crystal; symmetry; functional; remark; result
monoclinic BeNa2GeO4; P2_1/c, #14; HSE06; -; "electronic permittivity 2.62; refractive index 1.62; birefringence 0.012; reflectance below the gap 0.056; electronic polarisability 7.63 Å³ per formula unit"
trigonal LiMgAlH6 (lithium magnesium aluminum hydride); P321, #150; HSE06; -; "electronic permittivity 3.77; refractive index 1.94; birefringence 0.036; reflectance below the gap 0.102; electronic polarisability 9.09 Å³ per formula unit"
triclinic C20H10CoN12; P-1, #2; r2SCAN+rVV10 and HSE06; -; "electronic permittivity 2.89; ionic permittivity 0.67; refractive index 1.70; birefringence 0.254; reflectance below the gap 0.067; electronic polarisability 45.4 Å³ per formula unit"
tetragonal Nb9O25P; I-4, #82; r2SCAN; has imaginary modes; "electronic permittivity 4.98; refractive index 2.23; birefringence 0.029; reflectance below the gap 0.145; electronic polarisability 63.9 Å³ per formula unit; highest polar longitudinal frequency 1111 cm-1"
Cu2Al2TeS3; C2; r2SCAN; -; "electronic permittivity 6.75; ionic permittivity 2.04; refractive index 2.60; birefringence 0.014; reflectance below the gap 0.197; electronic polarisability 25.5 Å³ per formula unit"
orthorhombic AgYSrSe2S; Cmcm, #63; HSE06; -; "electronic permittivity 6.15; refractive index 2.48; birefringence 0.101; reflectance below the gap 0.181; electronic polarisability 22.3 Å³ per formula unit"
rhombohedral CuNbO3 (copper niobium oxide); R-3c, #167; HSE06; -; "electronic permittivity 7.82; refractive index 2.80; birefringence 0.016; reflectance below the gap 0.224; electronic polarisability 9.13 Å³ per formula unit"
GaAl2As3; Cc; r2SCAN; -; "electronic permittivity 9.15; ionic permittivity 2.02; refractive index 3.02; birefringence 0.004; reflectance below the gap 0.253; electronic polarisability 23.9 Å³ per formula unit"